Computed values

| Compound | Space group | Functional | Theoretical energy band gap [eV] |
|---|---|---|---|
| rhombohedral ZnK4Sb2 | No. 166 | DFT-r2SCAN | 1.3 |